Simulation summary

Compound  Case  Theory  Remark  Result
wurtzite Al0.75Sc0.25N alloyed with La at 8.33% of the cation sites  (0001) film at +1% biaxial strain, one quasi-random Al32Sc12La4N48 cell  r2SCAN+rVV10  -  mean BEC of N perpendicular to c -2.84 e; mean c-axis Born effective charge of N -3.00 e
w-AlN with 12.5% of the cation sites occupied by Mg and 12.5% by Hf (dopants in fully substituted c-axis columns)  stress-free, Al36Mg6Hf6N48 cell  r2SCAN+rVV10  -  mean BEC of N perpendicular to c -2.61 e; mean c-axis Born effective charge of N -2.81 e
wurtzite AlN with Be on 25% of the cation sites and Hf on 25% of the cation sites  stress-free, one quasi-random Al24Be12Hf12N48 cell  r2SCAN+rVV10  -  mean BEC of N perpendicular to c -2.71 e; mean c-axis Born effective charge of N -3.00 e
wurtzite Al0.75Sc0.25N alloyed with Ga at 8.33% of the cation sites  (0001) film at -2% biaxial strain, one quasi-random Al32Sc12Ga4N48 cell  r2SCAN+rVV10  -  mean BEC of N perpendicular to c -2.71 e; mean c-axis Born effective charge of N -2.83 e
wurtzite GaN with Li on 12.5% of the cation sites and Nb on 12.5% of the cation sites  stress-free, one quasi-random Ga36Li6Nb6N48 cell  r2SCAN+rVV10  the gap is narrow, which makes responses unsure  mean BEC of N perpendicular to c -2.70 e; mean c-axis Born effective charge of N -2.93 e
(Ca, Si)-codoped w-AlN with Ca on 8.33% and Si on 8.33% of cation sites  (0001) film at -3% biaxial strain, one quasi-random Al40Ca4Si4N48 cell  r2SCAN+rVV10  -  mean BEC of N perpendicular to c -2.56 e; mean c-axis Born effective charge of N -2.70 e
(Ca, Hf)-codoped w-AlN with Ca on 16.7% and Hf on 16.7% of cation sites  (0001) film at +3% biaxial strain, one quasi-random Al32Ca8Hf8N48 cell  r2SCAN+rVV10  -  mean BEC of N perpendicular to c -2.70 e; mean c-axis Born effective charge of N -2.91 e
wurtzite Al0.75Sc0.25N carrying Mg on the cation sublattice at 2.08% site occupancy and O on the anion sublattice at 2.08% site occupancy  stress-free, one quasi-random Al35Sc12MgN47O cell  r2SCAN+rVV10  -  mean BEC of N perpendicular to c -2.70 e; mean c-axis Born effective charge of N -2.84 e; mean BEC of O perpendicular to c -2.27 e; mean c-axis Born effective charge of O -2.56 e
(Be, Hf)-codoped w-AlN with Be on 8.33% and Hf on 8.33% of cation sites  stress-free, one quasi-random Al40Be4Hf4N48 cell  r2SCAN+rVV10  -  mean BEC of N perpendicular to c -2.58 e; mean c-axis Born effective charge of N -2.79 e
wurtzite Ga0.75Sc0.25N alloyed with B at 16.7% of the cation sites  stress-free, one quasi-random Ga28Sc12B8N48 cell  r2SCAN+rVV10  -  mean BEC of N perpendicular to c -2.75 e; mean c-axis Born effective charge of N -2.86 e
(Zn, W)-codoped w-GaN with Zn on 12.5% and W on 4.17% of cation sites  stress-free, one quasi-random Ga40Zn6W2N48 cell  r2SCAN+rVV10  -  mean BEC of N perpendicular to c -2.63 e; mean c-axis Born effective charge of N -2.79 e
wurtzite AlN with In on 12.5% of the cation sites and La on 12.5% of the cation sites  stress-free, one quasi-random Al36In6La6N48 cell  r2SCAN+rVV10  -  mean BEC of N perpendicular to c -2.77 e; mean c-axis Born effective charge of N -2.91 e
(Zn, Zr)-codoped w-AlN with Zn on 16.7% and Zr on 16.7% of cation sites  (0001) film at -2% biaxial strain, one quasi-random Al32Zn8Zr8N48 cell  r2SCAN+rVV10  -  mean BEC of N perpendicular to c -2.72 e; mean c-axis Born effective charge of N -2.86 e
wurtzite GaN with Zn on 16.7% of the cation sites and Ge on 16.7% of the cation sites  stress-free, one quasi-random Ga32Zn8Ge8N48 cell  r2SCAN+rVV10  -  mean BEC of N perpendicular to c -2.62 e; mean c-axis Born effective charge of N -2.74 e
(Ca, Si)-codoped w-GaN with Ca on 16.7% and Si on 16.7% of cation sites  (0001) film at -2% biaxial strain, one quasi-random Ga32Ca8Si8N48 cell  r2SCAN+rVV10  -  mean BEC of N perpendicular to c -2.66 e; mean c-axis Born effective charge of N -2.77 e
(Mg, Zr)-codoped w-AlN with Mg on 8.33% and Zr on 8.33% of cation sites  stress-free, one quasi-random Al40Mg4Zr4N48 cell  r2SCAN+rVV10  -  mean BEC of N perpendicular to c -2.61 e; mean c-axis Born effective charge of N -2.80 e